tetragonal GaBAs2 (space group P-4m2)
functional: PET-OMAD-S (machine-learned potential)
bulk modulus: 92 GPa

K4BrCl3 (space group Pm-3m)
functional: PET-OMAD-S (machine-learned potential)
bulk modulus: 17 GPa

SrZn2N2 (space group P-3m1)
functional: DFT (PBEsol)
bulk modulus: 122 GPa

cubic YNiSb (space group F-43m)
functional: DFT (PBEsol)
bulk modulus: 101 GPa

cubic BaF2 (space group Fm-3m), at 8 GPa
functional: DFT (PBEsol)
bulk modulus: 99 GPa
measured: BaF2 (Fm-3m) at ambient pressure: bulk modulus = 56.82 GPa (298 K, isothermal)

2H-carborundum (space group P6_3mc)
functional: DFT (PBEsol)
bulk modulus: 223 GPa
measured: SiC (phase not stated): bulk modulus = 213.1 GPa (ceramic, hot-pressed, sample density 3.177 g/cm3, ultrasonic)

trigonal TaTi2C2N (space group P-3m1)
functional: DFT (PBEsol)
bulk modulus: 300 GPa

B2 RuGa (space group Pm-3m)
functional: DFT (PBEsol)
bulk modulus: 228 GPa

tetragonal BGaP2 (space group P-4m2)
functional: PET-OMat-S (machine-learned potential)
bulk modulus: 110 GPa

ZrSiO (space group P4/nmm)
functional: PET-OMAD-S (machine-learned potential)
bulk modulus: 176 GPa

tetragonal Ti2AgAl (space group I4/mmm)
functional: DFT (PBEsol)
bulk modulus: 122 GPa

AlH3 (space group R-3c), at 10 GPa
functional: DFT (PBEsol)
bulk modulus: 82 GPa
measured: AlH3 (R-3c) at ambient pressure: bulk modulus = 47.9 GPa (298 K, DAC XRD compression)

Mg2TeSe (space group Cm)
functional: PET-OMAD-S (machine-learned potential)
bulk modulus: 38 GPa

tetragonal Hg4SeTe3 (space group P-4m2)
functional: DFT (PBEsol)
bulk modulus: 44 GPa

Heusler ZrAu2In (space group Fm-3m)
functional: DFT (PBEsol)
bulk modulus: 143 GPa

face-centered cubic hafnium metal
functional: PET-OMAD-S (machine-learned potential)
bulk modulus: 110 GPa
measured: Hf (phase not stated): bulk modulus = 109 GPa (measurement temperature between 1 and 300 K)

chalcopyrite silver thioaluminate
functional: DFT (PBEsol)
bulk modulus: 75 GPa

cubic CaCd (space group Pm-3m), at the lattice parameters of SrCd
functional: DFT (r2SCAN)
bulk modulus: 15 GPa

rock salt lithium chloride, P = 7.5 GPa
functional: PET-OMAD-S (machine-learned potential)
bulk modulus: 67 GPa
measured: LiCl (rocksalt, Fm-3m) at ambient pressure: bulk modulus = 29.8 GPa (293 K)

tetragonal MgHgSe2 (space group P-4m2), at the lattice parameters of MgCdSe2
functional: PET-MAD-S 1.6 (machine-learned potential)
bulk modulus: 50 GPa

tetragonal WCo2Al (space group P4/mmm)
functional: DFT (PBEsol)
bulk modulus: 248 GPa

HfTi2N3 (space group I4/mmm)
functional: DFT (r2SCAN)
bulk modulus: 278 GPa

Ta2CSi (space group Pmm2)
functional: DFT (PBEsol)
bulk modulus: 210 GPa

Lu (space group P63/mmc)
functional: DFT (r2SCAN)
bulk modulus: 47 GPa
measured: bulk modulus = 47.6 GPa (hcp)